DFT results

Calculations on Er3Pd2Al3Ge (P-62m) with DFT-PBE yield a formation energy per atom of -0.8 eV per atom.

With DFT (r2SCAN), we obtain for VCoGe (Pnma) (no spin) a formation energy per atom of -0.2 eV per atom.